formula & space group & theory & remark & magnetic moment [μB/atom] \\
\hline
HfTe4 & #129 & rev-vdW-DF2 & - & 0.0 \\
Ba2H4La3P3 & #139 & r2SCAN & - & 0.0 \\
O4SnW & #13 & r2SCAN & - & 0.0 \\
F4O4Ti3 & #115 & r2SCAN & - & 0.0 \\
Ba3SrNb2O9 & P63/m & r²SCAN+rVV10 & - & 0.0 \\
cubic perovskite AgF3Mg & #221 & r2SCAN & - & 0.0 \\
CaS2Sc & #166 & r2SCAN & - & 0.0 \\
Ag3ClCs2 & #164 & vdW-DF-cx & - & 0.0 \\
AlNaS2 & #15 & r²SCAN+rVV10 & - & 0.0 \\
Ho4O5Br2 & P-4m2 & r²SCAN+D4 & 4f moments left out & 0.0 \\
LiFeSi & P21/m & r2SCAN & - & 0.0 \\
Na2Sr6N3 & R-3m & r2SCAN & - & 0.0 \\
O4Rb2W & #70 & r2SCAN & - & 0.0 \\
AgZnScSe3 & R3m & r2SCAN & - & 0.0 \\
Cu2P2SSe & #4 & r2SCAN & - & 0.0 \\
FeH2Pd & #115 & r2SCAN & - & 0.0 \\